wurtzite gallium nitride, Be on the Ga site paired with P on the N site (BeGa–PN), charge 0, spin 1/2, about Cs symmetry, nucleus: Ga with 3 N at 1.92 to 1.94 Å and 1 P at 2.24 Å, 2.24 Å from the atom with the most spin, mean of 2 alike by hybrid DFT (HSE06) (remark: the isotropic part lacks core polarization) → principal ⁶⁹Ga hyperfine value (smallest in size) -29.8 MHz, principal ⁶⁹Ga hyperfine value (middle in size) -43.0 MHz, principal ⁶⁹Ga hyperfine value (largest in size) -44.3 MHz
β-Ga2O3 (C2/m), Mo on Ga's site, charge 0, spin 3/2, on the Ga site with 6 O at a mean 2.00 Å, about Cs symmetry, nucleus: Ga with 4 O at 1.83 to 1.87 Å, 3.43 Å from the atom with the most spin, mean of 2 alike by hybrid DFT (HSE06) (remark: the isotropic part lacks core polarization) → principal ⁶⁹Ga hyperfine value (smallest in size) 12.6 MHz, principal ⁶⁹Ga hyperfine value (middle in size) 12.8 MHz, principal ⁶⁹Ga hyperfine value (largest in size) 14.8 MHz